First-principles data

Calculations on NiCr2O4 (I41/amd) with r2SCAN+U yield a density of 5.21 g/cm³ and an energy above competing phases of 23 meV/atom. In experiments on NiCr2O4 (spinel, Fd-3m), the density is 5.27 g/cm³.
With r2SCAN+rVV10, we obtain for TiSeF<sub>8</sub> (P-1) a density of 2.90 g/cm³, an energy above competing phases of 2 meV/atom and a cohesive energy of 4.21 eV/atom.